Crystal; Symmetry; System; Functional; Remark; Result
NH(ads) on RhAl(110), mixed Al–Rh termination; -; slab cell with a surface area of 1.01 nm²; rev-vdW-DF2; the surface itself rearranges; "work function (8.9 per nm²) 3.40 eV; mean Bader charge per adsorbate (8.9 per nm²) -1.34 e; work function (9.9 per nm²) 3.34 eV; mean Bader charge per adsorbate (9.9 per nm²) -1.27 e; work function (11.9 per nm²) 3.13 eV; mean Bader charge per adsorbate (11.9 per nm²) -1.22 e"
aqueous SiF3-GeH3 + F⁻ reaction (Si–Ge cleavage, SiGe cluster model); -; 3 added explicit waters, c(etchant) = 1 mol/L, along the associative path; ωB97M-V/SMD//B3LYP-D4; "this method missed its lab check; ωB97M-V's barriers for Ge and SiGe are far above those from measured etch rates"; "gas-phase electronic part of the Gibbs energy barrier at 25 °C 79.6 kJ/mol; continuum solvation part of the Gibbs energy barrier at 25 °C -33.8 kJ/mol; zero-point part of the Gibbs energy barrier at 25 °C -2.2 kJ/mol; thermal enthalpy part of the Gibbs energy barrier at 25 °C -6.0 kJ/mol; entropic (-TΔS) part of the Gibbs energy barrier at 25 °C 13.8 kJ/mol"
CoCp2 adsorbed on bare W(110); -; molecular adsorption, coverage 0.88 nm⁻²; r2SCAN+rVV10; "this method missed its lab check; partly dissociated, with a bond stretched by over 18%"; adsorption energy (negative if bound) -3.87 eV
MgO; Fm-3m; Cu migration by the interstitial mechanism, path: the lowest for long-range travel, charge +1; r2SCAN; not checked against measurements; "migration barrier 0.20 eV; migration volume (positive if pressure raises the barrier) 1.2 Å³; slope of the migration barrier with tensile biaxial strain in the (001) plane (minimum over orientations) -227 meV/%; slope of the migration barrier with tensile biaxial strain in the (001) plane (maximum over orientations) 88 meV/%; slope of the migration barrier with tensile strain under uniaxial stress along [110] (minimum over orientations) -156 meV/%; slope of the migration barrier with tensile strain under uniaxial stress along [110] (maximum over orientations) 42 meV/%"
CHNH_ads → HCN_ads + H_ads step on the Ru/Si-terminated surface of CsCl-type RuSi(110); -; -; RPBE//rev-vdW-DF2; not checked against measurements; reaction energy (each species adsorbed separately) 0.48 eV
N(CH3)3 adsorbed on Al-terminated θ-CuAl2(001); -; -; rev-vdW-DF2; -; "shortest bond from adsorbate N to surface Al 2.21 Å; C-N bond length within the adsorbate 1.48 Å"
alpha-quartz SiO2; -; S replacing O, total magnetic moment 1 μB for q = +1 and 0 μB for q = 0; DD-r2SCAN; such values missed their lab check; "emission width at 0 K (electron capture at charge +1) 0.67 eV; emission width at 0 K (hole capture at charge 0) 0.66 eV"
otherwise hydrogen-terminated 4H-SiC(000-1) surface with steps one bilayer high; -; "reaction H2O(g) → OH* + H* (dissociative adsorption; OH goes to the Si atom and H to the C atom) at an atom of a step's edge and the lower terrace's nearest (bare Si and bare C), in-plane supercell area 2.62 nm²"; rev-vdW-DF2//r2SCAN+rVV10; not checked against measurements; reaction energy (from the separated reactants to the product) -4.34 eV
reaction Rh(acac)(cod)* → Rh(cyclo[CH2CH2CHCHCH2CHCHCH])(acac)* + H* on Rh(111) precovered with 5.7 NH per nm²; -; 1.57 nm² cell, acac: acetylacetonate, cod: 1,5-cyclooctadiene; r2SCAN+rVV10//rev-vdW-DF2; "the same calculation in rev-vdW-DF2 missed its lab check on clean surfaces' barriers; the slab's lower magnetic state isn't used"; "activation barrier from the adsorbed reactant 1.12 eV; energy of the transition state relative to the gas-phase reactant -0.46 eV"
paired Y_Hf and V_O at the 180° DW on (010) in o-Hf0.5Zr0.5O2 (Pca2_1); -; tetragonal distortion pattern retained, polar layers in registry, alternating cation planes along [001], q = +1, defect pair at fractional coordinates (0, 0, 0) and (-0.25, -0.25, -0.25) of the nonpolar parent, 3-coordinate O site, 53 Å² of wall per pair; PBEsol on r2SCAN+rVV10 geometries; "not checked against measurements; uncorrected for its images' field, which can attract the wall; the defect changes its form as the wall passes"; size of its energy difference between the two domains 0.078 eV
non-crystalline In–Ga–Zn oxide with [In]:[Ga]:[Zn] = 10:1:1; -; O atom (neighbours Zn at 1.98 Å (which has 5 O), In at 2.13 Å (6 O), In at 2.15 Å (6 O), In at 2.22 Å (7 O)), sample 3, generated by quenching, no defect introduced, smeared by 1 eV, energy axis anchored to the peak position measured for ZnO; r2SCAN with half a core hole; "such values missed their lab check; a learned potential made the glass"; "onset of the O K-edge absorption (where the cross-section reaches 0.25 Mb) 531.53 eV; centroid of the O K-edge absorption (over 528 to 548 eV) 538.79 eV; peak energy of the O K-edge absorption (1st of 2 peaks) 533.9 eV; peak energy of the O K-edge absorption (2nd of 2 peaks) 539.5 eV"
the gas-phase reaction cyclo[C(CH3)(SiI3)CHCHCHCH] → cyclo[C(CH2)CHCHCHCH] + SiHI3; -; -; PBE0-D3(BJ); the same calculation in ωB97M-V missed its lab check on main-group barriers; "activation enthalpy at 298 K (one step) 307.2 kJ/mol; activation entropy at 298 K and 1 bar (one step) -1 J/(mol K)"
gas-phase dissociation SiHMeCl2 → SiHMeCl + Cl; -; -; PBE0-D3(BJ)//ωB97X-D3(BJ); not checked against measurements; bond dissociation energy at 0 K 4.73 eV
wurtzite Al0.75Sc0.25N with Zr on 6.25% of the cation sites and compensating vacancies on 2.08% of the cation sites; -; (0001) film at -1% biaxial strain, one quasi-random Al32Sc12Zr3N48 cell; PBEsol; not checked against measurements; "static permittivity perpendicular to c (at fixed strain) 10.12; static permittivity along c (at fixed strain) 15.62"
perovskite SrTiO3/BaTiO3 (110) superlattice; -; 1 and 1 cation planes in turn, stress-free, space group Pm, pseudocubic axes a ≤ b; LDA; "not checked against measurements; the cell is polar, so this may be a frozen ferroelectric's response; omits the quantum motion that keeps real SrTiO3 non-polar"; ionic polarization from formal charges 12.9 μC/cm²
amorphous HfO2 with 6.7 OH per nm², after replacing 1.7 OH per nm² by Br; -; reaction OH(surface) + 1/2 Br2(g) → Br(surface) + 1/2 O2(g) + 1/2 H2(g), 1.20 nm² cell; HSE06//r2SCAN+rVV10; "not checked against measurements; a rebuilt layer, which a real surface needn't reach; one patch of a glass that a learned potential made"; mean reaction energy (from zero up to this coverage) 1.48 eV